Within r2SCAN+rVV10, In<sub>3</sub>ICl<sub>2</sub> in C2/m is found to have an electron effective mass of 0.32 m_e.

Cs<sub>2</sub>TlSbI<sub>6</sub> in I4/m was studied in r2SCAN+rVV10, where its electron effective mass equals 0.20 m_e.

orthorhombic CsSnBr<sub>3</sub> in Pnma was studied in r2SCAN+rVV10, where its electron effective mass equals 0.30 m_e.

CaSnI<sub>4</sub> in Pmm2 was studied in r²SCAN, where its electron effective mass equals 0.28 m_e.